DFT (r2SCAN) run on RhPtGe2 (Pmc21) finished: nearest neighbours (Rh–Ge) = 2.45 Å, nearest neighbours (Pt–Ge) = 2.48 Å
DFT (r2SCAN) run on Y6Fe2Bi (Immm) finished: magnetisation = 0.089 T, spin polarisation at Fermi level = -10 %
DFT (r2SCAN) run on LaTiAs (P4/nmm) finished: magnetic moment = 0.00 μB per atom
r2SCAN+rVV10 run on C8H12FeN2O4S (Pmc21) finished: elastic constant (C11) = 118 GPa, elastic constant (C12) = 28.4 GPa, elastic constant (C13) = 22.7 GPa, elastic constant (C22) = 45.1 GPa, elastic constant (C23) = 24.1 GPa, elastic constant (C33) = 48.3 GPa
DFT (r2SCAN) run on Th2Ta6O19 (P6_3/mcm) finished: r2SCAN gap without the coupling = 3.78 eV
DFT (r2SCAN) run on LiYbPb (P-6m2) finished: shear modulus = 34.2 GPa, Young's modulus = 79.2 GPa, Poisson ratio = 0.16, density = 8.69 g/cm³, hydrostatic bulk modulus = 38.5 GPa, universal anisotropy index = 0.03
DFT (r2SCAN) run on YSc2Ga2 (P4/mbm) finished: colour CIELAB (L*) = 76, colour CIELAB (a*) = 4, colour CIELAB (b*) = 5, colour CIELAB (C*) = 6
r2SCAN+U run on LaMnF5 (C2/c) finished: hole mass (along b) = 13 m_e